DFT results

Nb2TiSnS8 (P-1) | vdW-DF (remark: doubtful: the cell and its end members may not have kept one structure) | ΔE_mix vs. C2/m NbSnS4 and C2/m NbTiS4 25.26 meV per atom